Computed values

formula	space group	case	functional	remark	result
Lu2Ge2Te7	C2/m	-	DFT (PBEsol)	-	electronic DOS in a window of about ±0.4 eV centered on the Fermi energy 0.389 states/eV per atom
Pt2Sn5 intermetallic	R-3m	-	DFT (PBEsol)	-	ΔH_f -0.4 eV atom⁻¹
carbon dioxide phase III	-	-	HSE06+D3	doubtful: two programs disagree under rVV10	unit cell dimension a 5.580 Å; b-axis lattice constant 4.971 Å
C6H5ClN2O2	Pc	at 1.5 GPa	HSE06+D3(BJ)	-	calculated band gap 2.0 eV
Li2CdGeS3Se	Cm	-	r2SCAN meta-GGA	-	average volume per atom 22 Å³/atom
B2 AlPd	Pm-3m	uniaxial [111] strain of +1%	EAM (force field)	-	average volume per atom 16 Å³/atom
ZrCo5Al2 intermetallic	R-3m	-	MACE-MPA-0 (machine-learned potential)	-	bulk elastic modulus 196 GPa
Hg5CdS5Se	P3m1	-	HSE06 hybrid DFT	-	average volume per atom 27 Å³/atom
Al3Se3S	R-3m	-	DFT-LDA	doubtful: it includes the strain energy of another functional's geometry	ΔH_f -0.8 eV atom⁻¹
tetragonal BIT	-	at 5 GPa	HSE06 hybrid DFT	-	calculated direct band gap 3.938 eV
Y2ReRu2 intermetallic	Immm	-	DFT (PBEsol)	-	elastic Debye temperature θ_D 270.0 K
NiBa3N2O	P4/mmm	-	SOGGA	-	electronic DOS in a window of about ±0.2 eV centered on the Fermi energy 0.356 states/eV per atom; spin polarization ratio near the Fermi energy 11.08 %; maximum local spin moment 0.814 Bohr magnetons
B19 TiPt	Pmma	-	DFT (PBEsol)	-	ΔH_f -1.0 eV atom⁻¹
C2N2O6S2	C2/c	at 6 GPa	r²SCAN+D3(BJ)	-	unit cell dimension a 6.324 Å; b-axis lattice constant 7.322 Å; lattice constant c 10.92 Å; mass per unit volume 2.794 g/cm3; mean nearest-neighbor separation 1.347 Å
FeIr3 intermetallic	P63/mmc	keeping the MoIr3 lattice	DFT (PBEsol)	-	spin polarization ratio near the Fermi energy 50.99 %; maximum local spin moment 2.647 Bohr magnetons
Ta3Mn8Cd intermetallic	P3m1	-	HSE06 hybrid DFT	-	magnetic moment 1.4 μB per atom
cesium nickel telluride (Cs2NiTe2)	C2/m	-	MACE-MPA-0 (machine-learned potential)	-	min. optical phonon freq. at Γ (imag. as negative) 30.41 cm^-1
Ge2Si	P63/mmc	-	WC	doubtful: it includes the strain energy of another functional's geometry	ΔH_f 0.4 eV atom⁻¹
C12H8AuN5O3	C2	-	HISS+SOC	-	effective mass of electrons 4.49 mₑ
CaLaGaSn	Amm2	-	DFT (PBEsol)	-	average volume per atom 28 Å³/atom
Hf3IrAu2Al3	P-62m	-	PET-OMat-S (machine-learned potential)	-	min. optical phonon freq. at Γ (imag. as negative) 91.68 cm^-1
Hg7Ag2 intermetallic	P-31m	-	HSE06 hybrid DFT	without LO-TO splitting	highest phonon wavenumber at q = 0 (without LO–TO splitting) 82 cm^-1
Pt2Nb2Se5Te3	Pm	-	rev-vdW-DF2	-	ΔH_f -0.5 eV atom⁻¹
titanium indium chloride (TiInCl6)	R-3	-	r2SCAN meta-GGA	-	ΔH_f -1.6 eV atom⁻¹
AlMo2TiC2 MAX phase	-	-	HISS	-	average volume per atom 12 Å³/atom
titanium iridium germanide (TiIrGe)	P-6m2	-	MACE-MPA-0 (machine-learned potential)	-	average volume per atom 15 Å³/atom
GeH3BCl5PPb	P21/m	at 1 GPa	rVV10	-	average volume per atom 24 Å³/atom
Bi4CaSrBa2Na4	C2/m	-	HSE06 hybrid DFT	-	ΔH_f -0.8 eV atom⁻¹
CrNi3 intermetallic	Pmmm	-	MEAM (force field)	-	average volume per atom 11 Å³/atom
Sc5MnPd4 intermetallic	P4/mmm	-	DFT (PBEsol)	-	bulk elastic modulus 117 GPa
C12H8N2O4	P-1	at 1 GPa	HSE06+D3	-	calculated band gap 3.4 eV
Ge3Se4	C2/m	+1.6% (010) biaxial strain, out-of-plane dimension fixed	MACE-MPA-0 (machine-learned potential)	-	strain energy 3.521 meV atom⁻¹; average in-plane normal stress (+ tensile, − compressive) 1.415 GPa